Calculated properties

Compound; Space group; Case; Functional; Remark; Result; measured
ordered InBr₀.₂₅Cl₀.₇₅; R3, rhombohedral; -; r²SCAN+rVV10; -; cell volume per atom 29.5 Å³/atom; -
Cs3InH6; R-3m; -; AFQMC on cohesion (against r²SCAN); -; change in cohesive energy on going from DFT to auxiliary-field QMC 0.01 eV per atom; -
Br1 La1 Mo1 O4; P1̄, triclinic; start: HSE06; GW (G0W0@HSE06); -; calculated band gap 4.85 eV; -
YbNiH6; R-3m; -; DFT-r2SCAN; the magnetic order is undecided; magnetization M 0.01 μB/atom; -
Cs1 Cu1 Hf1 Se3; Cmcm, orthorhombic; -; r²SCAN+rVV10; -; "mass per unit volume 6.51 g cm⁻³; E_hull (compound itself excluded from the hull) -28 meV/atom; cohesive energy Ec 4.60 eV per atom"; -
As2 Co2 Mn2 N1; I4/mmm, tetragonal; -; DFT-r2SCAN; -; ΔEf -0.20 eV per atom; -
Sr(OH)₂·H₂O; Imm2, orthorhombic; -; r²SCAN+rVV10; -; ΔEf -1.63 eV per atom; Sr(OH)2(H2O) (Pmc21): formation enthalpy -302.3 kcal/mol (298 K)
Be2 Cs1 F6 Na1; P2₁, monoclinic; -; DFT-r2SCAN; -; cell volume per atom 15.7 Å³/atom; -
Bi1 Cs3 F6; P2₁/c, monoclinic; -; DFT-r2SCAN; -; calculated band gap 5.43 eV; -
F6 K2 Ni1 Pd1; C2/m, monoclinic; -; r²SCAN+U; -; mass per unit volume 4.15 g cm⁻³; -
As2 Ba1 Cr1 Mn1; Cccm, orthorhombic; -; DFT-r2SCAN; -; cell volume per atom 22.9 Å³/atom; -
F1 O2 Os1; C2, monoclinic; -; r²SCAN+rVV10; -; calculated Eg (direct) 0.31 eV; -
Ba3 N4 O1 Ru1; I4/mcm, tetragonal; -; DFT-r2SCAN; -; calculated band gap 1.05 eV; -
sodium orthoborate; R3̄c, rhombohedral; -; DFT-r2SCAN; -; ΔEf -2.06 eV per atom; -
Mn1 Nb1 O6 Sr2; I4/mmm, tetragonal; -; DFT-r2SCAN; -; ΔEf -2.96 eV per atom; -
lithium manganese(III) oxide; Pnma, orthorhombic; -; r²SCAN+U+rVV10; -; "mass per unit volume 4.33 g cm⁻³; E_hull (compound itself excluded from the hull) 25 meV/atom"; LiMnO2 (orthorhombic, Pmmn): density 4.2 g/cm³
Fe2 Mn1 Ni3 O8; R3̄m, rhombohedral; -; DFT-r2SCAN; -; "mass per unit volume 5.59 g cm⁻³; E_hull (compound itself excluded from the hull) -11 meV/atom; cohesive energy Ec 5.11 eV per atom"; -
Fe1 O6 Sc3; Cm, monoclinic; -; DFT-r2SCAN; -; "maximum local moment m_max 3.64 μ_B; magnetization 0.00 T; energy advantage of parallel spin alignment over the best alternative arrangement -161 meV per magnetic atom"; -
Eu2 Pb1 Sn1 Te4; P4/mmm, tetragonal; -; DFT-r2SCAN; -; "maximum local moment m_max 6.89 μ_B; magnetization 0.00 T; energy advantage of parallel spin alignment over the best alternative arrangement -4 meV per magnetic atom"; -
B3 Fe10; C2/c, monoclinic; -; DFT-r2SCAN; -; cell volume per atom 10.2 Å³/atom; -
Ba1 Ge4 Zn2; I4/mmm, tetragonal; -; a learned potential, on a structure that the potential relaxed and DFT didn't; -; "equilibrium volume V0 from ML force field relaxation only (no DFT relaxation) 23.90 Å³/atom; E_f (MLIP energy and geometry, not DFT-relaxed) -0.161 eV per atom; MLIP energy above competing phases (MLIP-relaxed structure, no DFT relaxation) 157 meV/atom"; -
F4 Na1 Ni1; Cmc2₁, orthorhombic; -; r²SCAN+U; -; "maximum local moment m_max 0.91 μ_B; magnetization 0.00 T; energy advantage of parallel spin alignment over the best alternative arrangement -26 meV per magnetic atom"; -
F6 Fe1 Ru1; P1̄, triclinic; -; PBE+U; -; magnetization M 0.00 μB/atom; -
MoBe4Si; F-43m; -; DFT-r2SCAN; -; "mass per unit volume 4.57 g cm⁻³; E_hull (compound itself excluded from the hull) 221 meV/atom; cohesive energy Ec 4.26 eV per atom; DOS at the Fermi level 0.45 per eV per atom"; -
Li2FeO3; C2; -; DFT-r2SCAN; -; "maximum local moment m_max 3.72 μ_B; magnetization 0.00 T; energy advantage of parallel spin alignment over the best alternative arrangement -70 meV per magnetic atom"; -
Co1 Zr3; Cmcm, orthorhombic; -; DFT-PBE; -; "mass per unit volume 6.96 g cm⁻³; E_hull (compound itself excluded from the hull) -19 meV/atom; cohesive energy Ec 6.12 eV per atom; DOS at the Fermi level 1.28 per eV per atom"; density 7.07 g/cm³ (PuBr3 (BRe3) type)
As2 Sr2 Zn1; Ibam, orthorhombic; -; DFT-r2SCAN; -; "mass per unit volume 4.81 g cm⁻³; E_hull (compound itself excluded from the hull) -65 meV/atom; cohesive energy Ec 3.31 eV per atom"; -
Ag3 S4 V1; Pmn2₁, orthorhombic; -; DFT-HSE06; -; calculated Eg (direct) 1.60 eV; -
sodium cyanate; Pnma, orthorhombic; -; DFT-PBE; -; "shear modulus G 4 GPa; modulus of elasticity 10 GPa"; -
Cu1 La2 Na1 Te6; P4/nmm, tetragonal; -; DFT-r2SCAN; -; magnetization M 0.00 μB/atom; -
calcium tetraborate; C2, monoclinic; -; DFT-r2SCAN; -; ΔEf -2.79 eV per atom; CaB4O7 (amorphous): formation enthalpy -786.2 kcal/mol (298 K, glass)
RbLiTe; P4/nmm; -; r²SCAN+rVV10; -; cell volume per atom 31.8 Å³/atom; -